* Mn-doped Σ7 (321)[-111] symmetric tilt grain boundary in fcc Ir, preferred segregation site, areal solute density 1/0.83 nm⁻²: DFT-r2SCAN minimum Mn-Ir distance from the solute 2.71 Å, net atomic charge of the Mn solute (Bader) 1.01 e, Hirshfeld spin moment of the Mn solute 3.52 μ_B, Voronoi volume V_V of solute Mn 14.3 Å3